Simulation summary

Formula; Symmetry; Functional; Calculated Kane energy parameter of the lowest vertical band-to-band transition [eV]; Calculated absorption onset relative to the band gap [eV]
orthorhombic Mg₂HgTe₃; Imm2; r2SCAN+rVV10; 3.86; 0.08